First-principles data

crystal, case, theory, remark, result
bare noncrystalline HfO₂, "tricarbonyl(trimethylenemethane)ruthenium adsorbed on a full inhibitor layer of aniline (bound by aniline → C6H6N* + H*; 1.7 per nm²), less one molecule per cell,, A = 1.19 nm² per cell", transition-state theory on ωB97M-V//r²SCAN+rVV10, not checked against measurements; one patch of a glass that a learned potential made; the reference layer relaxed to a lower form; with estimated vibrations, Arrhenius activation energy of molecular desorption (250 °C) 1.07 eV; log10 of the rate constant of molecular desorption in s⁻¹ (150 °C) 5.0; log10 of the rate constant of molecular desorption in s⁻¹ (250 °C) 7.5; log10 of the rate constant of molecular desorption in s⁻¹ (350 °C) 9.2
pristine Ru(0001), "reaction [C4H10O3P]H* + HfCl4 → [C4H10O3P]HfCl3* + HCl at a full inhibitor layer of butylphosphonic acid (bound by BuPO3H2 → PC4H10O3* + ½ H2; 5.7 per nm²), less one molecule per cell,, in-plane cell area 1.57 nm², pressure of the gas 10 Pa", transition-state theory on rev-vdW-DF2//r²SCAN+rVV10, "not checked against measurements; a higher saddle may lie on the way; from a constrained structure, not a true saddle; the reference layer relaxed to a lower form; the top may be a constrained point on the way into the layer; with estimated vibrations", "log10 of the net rate per site in s⁻¹, ignoring competing reactions (150 °C) -14.0; log10 of the net rate per site in s⁻¹, ignoring competing reactions (250 °C) -11.3; log10 of the net rate per site in s⁻¹, ignoring competing reactions (350 °C) -9.5"
pristine W(110), "reaction HfCl4 → HfCl3* + Cl* at a full inhibitor layer of isopropanol (bound by iPrOH → C3H7O* + ½ H2; 4.0 per nm²), in-plane cell area 1.48 nm², pressure of the gas 10 Pa", transition-state theory on r²SCAN+rVV10, "not checked against measurements; from a constrained structure, not a true saddle; the inhibitors move aside, over an unknown barrier; the top may be a constrained point on the way into the layer; with estimated vibrations", log10 of the prefactor of the reaction from the adsorbed state in s⁻¹ (250 °C) 11.6
clean TiN (100) facet, "bis(cyclopentadienyl)cobalt adsorbed, in-plane cell area 1.16 nm², pressure of the gas 10 Pa", transition-state theory on optB88-vdW//r²SCAN+rVV10, not checked against measurements, "log10 of the equilibrium fractional coverage by the intact molecule, ignoring reactions (250 °C) -4.5"
bare Ir(111), "reaction MoCl5 → MoCl4* + Cl* at a full inhibitor layer of aniline (bound by aniline → aniline*; 1.3 per nm²), 1.59 nm² cell, gas at 10 Pa", transition-state theory on r²SCAN+rVV10, not checked against measurements; with estimated vibrations, log10 of the prefactor of the reaction from the adsorbed state in s⁻¹ (400 °C) 13.2; log10 of the rate constant of the reaction from the adsorbed state in s⁻¹ (400 °C) 10.6
amorphous Al₂O₃ film surface with an areal OH density of 7.2/nm², "reaction O-H* + AlMe2(OiPr) → O-AlMe2* + iPrOH (AlMe2(OiPr) = isopropoxodimethylaluminium) at a full inhibitor layer of aniline (bound by aniline + OH* → C6H6N* + H2O; 4.5 per nm²), less one molecule per cell,, A = 1.11 nm² per cell", HSE06-D3(BJ)//r²SCAN+rVV10, not checked against measurements; one patch of a glass that a learned potential made; the slab has a lower form; the top may be a constrained point on the way into the layer, "transition-state energy (relative to the separated reactants) 0.14 eV; shift of the transition-state energy by the inhibitor (inhibited less uninhibited surface, each at its best site) 2.55 eV"
pristine Mo(110), "reaction MoF6 → MoF4* + F* + F* at a full inhibitor layer of aniline (bound by aniline → C6H6N* + ½ H2; 2.6 per nm²), A = 1.54 nm² per cell", rev-vdW-DF2//r²SCAN+rVV10, "not checked against measurements; the inhibitors move aside, over an unknown barrier", transition-state energy (relative to the separated reactants) -0.38 eV; reaction energy (from the separated reactants to the adsorbed products) -1.79 eV
amorphous TiO₂ film surface with an areal OH density of 4.1/nm², "reaction O-[C5H13O2Si]* + HfCl4 → O-HfCl3* + [C5H13O2Si]Cl* at a full inhibitor layer of trimethoxy(propyl)silane (bound by Si(nPr)(OMe)3 + H* → SiC5H13O2* + CH4O; 2.0 per nm²), in-plane cell area 1.46 nm², pressure of the gas 10 Pa", transition-state theory on r²SCAN+rVV10, "not checked against measurements; from a constrained structure, not a true saddle; one patch of a glass that a learned potential made; the product can fall back, so it assumes a further step that takes 1 s; the top may be a constrained point on the way into the layer; with estimated vibrations", "log10 of the net rate per site in s⁻¹, ignoring competing reactions (250 °C) -9.0; log10 of the net rate per site in s⁻¹, ignoring competing reactions (350 °C) -9.1"
"O-MoOF₃*-bearing amorphous WO₃ surface (4.1 OH per nm², representing native WOx) formed by O-H* + MoOF₄ → O-MoOF₃* + HF", "H2 adsorbed, A = 1.46 nm² per cell", transition-state theory on rev-vdW-DF2//r²SCAN+rVV10, not checked against measurements; one patch of a glass that a learned potential made; the precursor's own reaction is doubtful, Arrhenius activation energy of molecular desorption (250 °C) 0.08 eV; log10 of the rate constant of molecular desorption in s⁻¹ (150 °C) 11.5; log10 of the rate constant of molecular desorption in s⁻¹ (250 °C) 11.7; log10 of the rate constant of molecular desorption in s⁻¹ (350 °C) 11.8; log10 of the rate constant of molecular desorption in s⁻¹ (450 °C) 11.8
pristine Rh(111), "reaction Ru(EtCp)2 → Ru(EtCp)* + EtCp* (Ru(EtCp)2 = bis(ethylcyclopentadienyl)ruthenium) at a full inhibitor layer of butanethiol (bound by BuSH → C4H9S* + ½ H2; 7.0 per nm²), less one molecule per cell,, in-plane cell area 0.99 nm², pressure of the gas 10 Pa", transition-state theory on rev-vdW-DF2//r²SCAN+rVV10, "not checked against measurements; a surface atom is drawn up, over an unknown barrier; from a constrained structure, not a true saddle; its electronic state is in doubt; r2SCAN+rVV10's magnetism here may be an artefact; the reference layer relaxed to a lower form; with estimated vibrations", log10 of the rate constant of the reaction from the adsorbed state in s⁻¹ (250 °C) -40.7
pristine Co(0001), "dimethylbis(methylcyclopentadienyl)hafnium adsorbed, A = 1.47 nm² per cell", rev-vdW-DF2//r²SCAN+rVV10, this method missed its lab check on desorption, molecular adsorption energy (negative if bound) -1.18 eV
pristine Cu(111), "reaction C2F3O2* + H2O → CF3COOH + OH* at a full inhibitor layer of CF3COOH (bound by CF3COOH → C2O2F3* + ½ H2; 6.1 per nm²), in-plane cell area 1.48 nm², pressure of the gas 10 Pa", transition-state theory on r²SCAN+rVV10, this method missed its lab check on layers' densities and losses; includes a rearrangement of the surface, "log10 of the net rate per site in s⁻¹, ignoring competing reactions (150 °C) -1.5; log10 of the net rate per site in s⁻¹, ignoring competing reactions (250 °C) 0.1; log10 of the net rate per site in s⁻¹, ignoring competing reactions (350 °C) 1.0; log10 of the net rate per site in s⁻¹, ignoring competing reactions (450 °C) 1.4"
amorphous SiO₂ film surface with an areal OH density of 4.1/nm², "reaction O-[C3H9Si]* + Ni(dmap)2 → O-Ni(dmap)* + [C3H9Si]dmap (Ni(dmap)2 = bis(1-dimethylamino-2-propoxo)nickel) at a full inhibitor layer of (dimethylamino)trimethylsilane (bound by SiMe3(NMe2) + H* → SiC3H9* + C2H7N; 2.8 per nm²), A = 1.45 nm² per cell", r²SCAN+rVV10, not checked against measurements; a higher saddle may lie on the way; crowded by its periodic images; one patch of a glass that a learned potential made; the slab has a lower form, activation barrier (from the adsorbed state) 2.63 eV
a-Si₃N₄ surface bearing 4.3 NH₂ groups and 4.3 NH groups per nm², "reaction [C7H5O2]* + Hf(NMe2)4 → NMe2* + [C7H5O2]Hf(NMe2)3 (Hf(NMe2)4 = tetrakis(dimethylamido)hafnium) at a full inhibitor layer of benzoic acid (bound by PhCOOH + NH2* → C7H5O2* + NH3; 4.3 per nm²), less one molecule per cell,, in-plane cell area 1.16 nm², pressure of the gas 10 Pa", transition-state theory on r²SCAN+rVV10, "not checked against measurements; from a constrained structure, not a true saddle; its edge-sharing tetrahedra may be unusually reactive; one patch of a glass that a learned potential made; the final products' energy is unknown; the slab has a lower form; with estimated vibrations", "log10 of the net rate per site in s⁻¹, ignoring competing reactions (150 °C) -50.1; log10 of the net rate per site in s⁻¹, ignoring competing reactions (250 °C) -41.8; log10 of the net rate per site in s⁻¹, ignoring competing reactions (350 °C) -36.2"
"amorphous MoO3 with 4.1 OH per nm² (a model of molybdenum's native oxide), carrying the product of Ru(dmbd)(CO)3 → Ru(dmbd)(CO)2* + CO", "reaction Ru(dmbd)(CO)2* + H2 → RuH(dmbd)(CO)2* + H* (with that H on an atom that held the fragment), A = 1.46 nm² per cell", optB88-vdW//r²SCAN+rVV10, "not checked against measurements; a structure isn't fully relaxed; from a constrained structure, not a true saddle; its electronic state is in doubt; one patch of a glass that a learned potential made; the precursor's own reaction is doubtful; the reference surface relaxed to a lower form", transition-state energy (relative to the separated reactants) 0.72 eV
Si₀.₅Ge₀.₅(100)-(2×1) with one Cl on each dimer atom versus amorphous SiO₂ with 4.1 OH per nm², "initial uptake of GeCl4 with no inhibitor, P_prec = 10 Pa", transition-state theory on HSE06-D3(BJ)//r²SCAN+rVV10 (no better than guessing on published processes), "r2SCAN+rVV10 missed its lab check on sticking probabilities; first steps on ideal surfaces, not a film's selectivity; one patch of a glass that a learned potential made; the limits are for a further step that takes 1 s or no time; the reference surface relaxed to a lower form; the slab has a lower form; this approach missed its lab check on selectivity; uptake on Cl-terminated SiGe may be too low; uptake on SiO2 may be too high", lower limit of log10 of the uptake rate on Cl-terminated SiGe over that on SiO2 (500 °C) -14.5; lower limit of log10 of the uptake rate on Cl-terminated SiGe over that on SiO2 (600 °C) -14.3; upper limit of log10 of the uptake rate on Cl-terminated SiGe over that on SiO2 (500 °C) -13.3; upper limit of log10 of the uptake rate on Cl-terminated SiGe over that on SiO2 (600 °C) -11.7